Compound; Symmetry; System; Method; Strongest IR peak position (120–400 cm⁻¹) [cm^-1]; IR intensity of the strongest mode between 120 and 400 cm⁻¹ [km/mol per formula unit]; Volume-normalized sum of IR mode intensities from 120 to 400 cm⁻¹ [km/mol per Å³]; Strength of the most intense infrared absorption line from 120 to 400 cm⁻¹, normalised to the whole-spectrum total [%]; Highest Γ-point phonon frequency without LO–TO splitting [cm^-1]
La₃ErO₆; R3̄; window: 120 400; r2SCAN meta-GGA; 264; 3204; 50.45; 36; 567